Computed values

H-covered amorphous InGaZnO₄ (5.2 H/nm², initially bare), 1.16 nm² cell
functional: RPBE//r²SCAN+rVV10
remark: a rebuilt layer, which a real surface needn't reach; one patch of a glass that a learned potential made
shift of the vacuum level from the unmodified surface (against the potential deep in the slab): -0.89 eV

H2S adsorbed on hydroxylated wurtzite ZnO(0001), with 5.6 bridging OH per nm², coverage 0.92 per nm², reacted: split into SH (on Zn) and H (on O), 1 S-H bond opened
functional: HSE06-D3//r²SCAN+rVV10
remark: not checked against measurements; the slab has an unscreened polarization field; other products may be lower
reactive adsorption energy from the gas (negative if exothermic): -2.13 eV

gas-phase dissociative ionization e⁻ + AlMe2(NH2) → AlMe2 + NH2⁺ + 2 e⁻
functional: PBE0-D3(BJ)//ωB97X-D3(BJ)
remark: not checked against measurements
thermochemical threshold energy at 0 K: 15.57 eV

cubic GaN (110) slab model (rock salt, Fm-3m, 12 cation layers, no substrate), bare
functional: PBEsol on r²SCAN+rVV10 geometries
remark: not checked against measurements; it may have no barrier to the lower form; only metastable
surface energy (mean of both faces): 1.36 J/m2
energy relative to the bulk wurtzite (P63mc) phase: 1051.3 meV per cation
magnitude of the difference between its faces' vacuum levels: 0.00 eV

amorphous indium gallium zinc oxide with an atomic ratio of In:Ga:Zn = 1:1:4, O atom (bonded to 1 In and 3 Zn; 3.89 Å from the defect) at an O vacancy (charge +2; the missing O was bonded to 1 In, 1 Ga and 1 Zn; nearest metals In at 2.3 Å, Zn at 2.5 Å, Ga at 2.7 Å, In at 3.4 Å and In at 3.5 Å)
functional: HSE06 on r²SCAN geometries
remark: such values missed their lab check; a learned potential made the glass
quadrupole coupling C_Q of ¹⁷O: -2.79 MHz

zinc-blende indium(III) arsenide, Ti substitutional on In
functional: HSE06 hybrid DFT
distance from the Ti atom to its nearest neighbour, As (charge 0): 2.55 Å
displacement of the Ti atom from the lattice site (charge 0): 0.08 Å

bare W(110) surface, MoCl5 adsorbed on a full inhibitor layer of 3-hexyne (bound by hexyne → C6H9* + ½ H2; 3.4 per nm²), less one molecule per cell,, 1.48 nm² cell, gas at 10 Pa
functional: transition-state theory on rev-vdW-DF2//r²SCAN+rVV10
remark: not checked against measurements; with estimated vibrations
log10 of the equilibrium fractional coverage by the intact molecule, ignoring reactions (400 °C): 0.0

GaCl3 adsorbed on hydroxylated bixbyite In2O3(111), with 3.4 bridging OH per nm², coverage 0.56 per nm², intact
functional: rev-vdW-DF2//r²SCAN+rVV10
remark: not checked against measurements; counts from the monomer, though the vapour can be largely dimers
adsorption energy (negative if bound): -2.30 eV

OH-covered SiO₂ (101) surface (α-cristobalite model) with 4.9 (Si-O)3Si-OH groups per nm², etch step (*O)2SiF2 + HF(g) + HF(g) → (*O)SiF3 + *OH + HF(g) (HF breaking the Si-O back bond, with a second HF as the proton's relay; once the site has reacted with 1 HF), 1.63 nm² cell
functional: transition-state theory on rev-vdW-DF2//r²SCAN+rVV10
remark: r2SCAN+rVV10 missed its lab check on barriers; a higher saddle may lie on the way
log10 of the rate constant of crossing the barrier in s⁻¹ (from the adsorbed state, 25 °C): -12.1
log10 of the rate constant of crossing the barrier in s⁻¹ (from the adsorbed state, 250 °C): -2.0
log10 of the rate constant of crossing the barrier in s⁻¹ (from the adsorbed state, 600 °C): 3.3

Sr₃Rh₈B₆ (No. 69), r2SCAN structure, axes a < b < c
functional: r²SCAN + Boltzmann transport with a constant mean free path
remark: this method missed its lab check
apparent carrier density from the size of the mean Hall coefficient at 295 K: 1.56 ×10²² cm⁻³
Hall mobility at 295 K per nm of mean free path: 1.82 cm²/(V s)

gaseous RuBr3, name: ruthenium tribromide
functional: CCSD(T)//ωB97X-D3(BJ)
remark: not checked against measurements; a ground state's spin is unsure
adiabatic ionization energy: 9.10 eV

the gas-phase dissociative electron attachment e⁻ + TiCl3(NEt2) → TiCl2(NEt2)⁻ + Cl
functional: PBE0-D3(BJ)//ωB97X-D3(BJ)
remark: not checked against measurements
thermochemical threshold energy at 0 K: 2.88 eV

monoclinic HfO₂(1̄11) with hydroxyl coverages of 2.3 OH/nm² (terminal) and 2.3 OH/nm² (bridging), reaction O-Hf(NEtMe)3* → O-HfH(NEtMe)2* + MeN=CHMe (β-hydride elimination; following O-H* + Hf(NEtMe)4 → O-Hf(NEtMe)3* + HNEtMe; the grafted Hf is bonded to two O of the surface), 1.31 nm² cell
functional: RPBE//r²SCAN+rVV10
remark: not checked against measurements
reaction energy (to the separated products): 1.33 eV
reaction energy (to the separated products, at the best site found): 0.45 eV
reaction energy (to the adsorbed products, before desorption): 1.76 eV
desorption energy of the gaseous product: -0.42 eV

Nb adatom on NbSi₂(101̄0) (C40 structure, Si-terminated), top atoms shifted to the lowest form found in the cut's own cell
functional: RPBE
remark: the same calculation in r2SCAN missed its lab check on pure metals' adatoms; its lowest form is Nb on Si's site plus Si adatom; a lower path may exist; may not be converged with the cell's size
migration barrier (along [010]): 1.67 eV
activation energy of diffusion, formation plus migration (along [010], stoichiometric crystal at 300 °C): 3.01 eV
saddle-point energy relative to the unreconstructed defect (along [010]): 1.20 eV

cyclic adsorbate cyclo[C(CH₂CH₃)CH₂CH₂CH₂CH] on a Mo(110) slab
functional: detailed balance with unit sticking on rev-vdW-DF2
remark: this method missed its lab check on binding energies
log10 of the desorption rate constant in s⁻¹ (200 °C): -0.1
log10 of the desorption rate constant in s⁻¹ (300 °C): 3.1
log10 of the desorption rate constant in s⁻¹ (400 °C): 5.4

wurtzite GaN with Sc on 16.7% of the cation sites, (0001) film at 0% biaxial strain, one quasi-random Ga40Sc8N48 cell
functional: r2SCAN meta-GGA
remark: not checked against measurements
static permittivity perpendicular to c (at fixed strain): 10.19
static permittivity along c (at fixed strain): 11.78